Calculated properties

orthorhombic Ba5Ta4O14 [Cmmm] by r2SCAN meta-GGA → formation energy -3.15 eV/atom
hexagonal W2Be3Si [P6_3/mmc] by SCAN → density 10.86 g/cm³, states at Fermi level 0.27 per eV per atom
hexagonal Sc2TaN3 [P6_3/mmc] by r2SCAN meta-GGA → formation energy -1.98 eV/atom
orthorhombic CsKZnPH [Cmc2_1] by r2SCAN meta-GGA → formation energy -0.43 eV/atom
rhombohedral CaNbF6 [R-3m] by r2SCAN meta-GGA (remark: the magnetic order is undecided) → net magnetic moment 0.12 μB/atom
BaMn6O12 [C2/m], (100) surface by r2SCAN+U → adsorption energy of H2O on a metal or metalloid ion -1.13 eV, adsorption energy of NH3 on a metal or metalloid ion -0.97 eV, adsorption energy of H2O on a metal or metalloid ion less that of NH3 -0.16 eV
Dy(CN2)F [Cmcm] by r2SCAN meta-GGA → bulk modulus 94 GPa
monoclinic MgCd5Sn6As12 [C2] by HSE06 hybrid DFT → volume 28.2 Å³/atom
orthorhombic BaGeC [Immm] by r2SCAN+rVV10 → density 5.05 g/cm³, energy above competing phases -11 meV/atom, cohesive energy 5.18 eV/atom, states at Fermi level 0.24 per eV per atom
tetragonal MgMo5Zn4Al10 (312) [I4/m] by the study of adsorption in HSE06+D4 (starting from r2SCAN's structures) → adsorption energy of H by HSE06+D4 -0.91 eV, adsorption energy of N by HSE06+D4 -1.91 eV, adsorption energy of H less that of N by HSE06+D4 1.00 eV
cubic Rb2NaGdH6 [Fm-3m] by r2SCAN+rVV10 → density 3.23 g/cm³, energy above competing phases 113 meV/atom, cohesive energy 2.45 eV/atom
tetragonal BeSiN2 [P-4m2] by r2SCAN meta-GGA → shear modulus 194 GPa, Young's modulus 461 GPa
monoclinic ZnSc3Ga3O10 [P2/m] by r2SCAN meta-GGA → formation energy -2.81 eV/atom
Hf2GeC MAX phase by r2SCAN meta-GGA → net magnetic moment 0.00 μB/atom
tetragonal La2Gd2Si2O7S3 [I4_1/amd] by PBEsol, at the ground state's structure → estimated depth of Ce³⁺'s 5d level below the conduction band 0.34 eV
Sr4PtTi3O12 [P4/mnc], Na on Sr's site by the study of a defect (r2SCAN, against HSE06's band edges, with one trapped carrier's self-interaction removed) → defect's formation energy in mid-gap, under the growth that favours it 0.83 eV
trigonal CsTh2Zr3N6 [P-3m1] by r2SCAN+rVV10 → density 8.60 g/cm³, energy above competing phases 158 meV/atom, cohesive energy 6.66 eV/atom, states at Fermi level 0.26 per eV per atom
Sr3V2O8 [R-3m], (10-11) surface by band alignment (HSE06, as a correction to r2SCAN) (remark: about 1.9 eV more on a face of like energy; the crystal distorts in a learned potential) → barrier for holes from GaN by HSE06 -0.40 eV
RbGa6Ge [R-3m] by r2SCAN+rVV10 → formation energy -0.09 eV/atom
monoclinic Al3VO6 (010) [P2/c] by r2SCAN+U → surface energy 1.89 J/m2
cubic Tb2Ni2O7 (211) [Fd-3m], spin polarisation off by r2SCAN meta-GGA → surface energy 1.57 J/m2
monoclinic Ac5Mg2AlSi2N10 [P2_1/m] by r2SCAN+rVV10 → volume 14.7 Å³/atom
hexagonal Mg3Zr2S5 (10-10) [P6_3/mmc] by r2SCAN meta-GGA → surface energy 1.02 J/m2
Ba2P [R-3m] by r2SCAN meta-GGA (remark: the magnetic order is undecided) → largest atomic moment 0.05 μB, magnetisation 0.07 T, size of the spin polarisation at Fermi level 28 %
monoclinic MgZn5O6 [Cm] by r2SCAN meta-GGA → net magnetic moment 0.00 μB/atom
LiZn4AuSi4F30 [P1] by r2SCAN+rVV10 → density 4.39 g/cm³, energy above competing phases 12 meV/atom, cohesive energy 4.26 eV/atom
orthorhombic Mo7C6 (001) [Imm2] by DFT (PBEsol) → surface energy 1.66 J/m2
tetragonal MgHf3N4 [I4/mmm] by r2SCAN meta-GGA → volume 11.3 Å³/atom
orthorhombic Ti4Al3Si5 (001) [Amm2], alt. termination by r2SCAN meta-GGA → surface energy 1.65 J/m2
trigonal CaMgAl2Te2S3 [P3m1], beryllium atom occupying an aluminum lattice site by r2SCAN+rVV10, against HSE06's band edges → defect's acceptor level, above the valence-band top 0.62 eV, defect's deepest level, from the nearer band edge 0.62 eV, peak energy of the acceptor's emission 2.04 eV, defect's classical barrier to capture 2.94 eV
BaO3 [P-421m], (001) surface by r2SCAN+rVV10 → surface energy 0.87 J/m2
triclinic LiCaLu31O46 [P1] by r2SCAN meta-GGA → calculated band gap 1.59 eV